We ran r2SCAN on CdGaSbS in R3m and found that its electronic permittivity by r2SCAN is 9.35.

When FeB2 (iron diboride) in Pnma is calculated with r2SCAN, the electronic permittivity by r2SCAN is 30.37.

When Ca4ZrN4 in P-1 is calculated with r2SCAN, the electronic permittivity by r2SCAN is 5.53.

We ran r2SCAN on AgMgGaTe3 in Cm and found that its electronic permittivity by r2SCAN is 7.96.

We ran r2SCAN on spinel tin nitride and found that its electronic permittivity by r2SCAN is 7.25.

When TeSe4 in Cc is calculated with r2SCAN, the electronic permittivity by r2SCAN is 13.18.

We ran r2SCAN on Lu2ZrO5 in C2/m and found that its electronic permittivity by r2SCAN is 4.22.

We ran r2SCAN on Zr3WN6 in Iba2 and found that its electronic permittivity by r2SCAN is 9.99.

We ran r2SCAN on Sr3MgTa2O9 (strontium magnesium tantalate) in P-3m1 and found that its electronic permittivity by r2SCAN is 4.02.

When YAgTe2 in P-42_1m is calculated with r2SCAN, the electronic permittivity by r2SCAN is 9.56.

When CaNbO4 in P-1 is calculated with r2SCAN, the electronic permittivity by r2SCAN is 3.73.

When defect chalcopyrite HgIn2Te4 in I-4 is calculated with r2SCAN, the electronic permittivity by r2SCAN is 9.71. When HgIn2Te4 (defect stannite, I-42m) is measured, the electronic permittivity is 8.57 (single crystal, in the basal plane, 300 K, infrared reflectivity).

When Ca2Sb2O7 in Imma is calculated with r2SCAN, the electronic permittivity by r2SCAN is 3.64.

We ran r2SCAN on KInTe2 in I4/mcm and found that its electronic permittivity by r2SCAN is 6.58.

We ran r2SCAN on K2BeSe2 in Ibam and found that its electronic permittivity by r2SCAN is 3.77.

We ran r2SCAN on CaTi3O7 in Pnma and found that its electronic permittivity by r2SCAN is 3.73.

When wurtzite-stannite Ag2ZnGeS4 is calculated with r2SCAN, the electronic permittivity by r2SCAN is 6.33.

We ran r2SCAN on Cd2SnGeP4 in I-4 and found that its electronic permittivity by r2SCAN is 10.78.

We ran r2SCAN on YVO4 in I41/amd and found that its electronic permittivity by r2SCAN is 3.96.

When SNAS (Sr3Al3NbSi2O14) is calculated with r2SCAN, the electronic permittivity by r2SCAN is 3.11.

When ZnGa2GeN4 in I-42m is calculated with r2SCAN, the electronic permittivity by r2SCAN is 5.56.

We ran r2SCAN on In2HfO5 in Pnma and found that its electronic permittivity by r2SCAN is 4.52.

When Ag2MgSiS4 in I-42m is calculated with r2SCAN, the electronic permittivity by r2SCAN is 5.31.

We ran r2SCAN on BaCaZnP2 in Cmc2_1 and found that its electronic permittivity by r2SCAN is 8.84.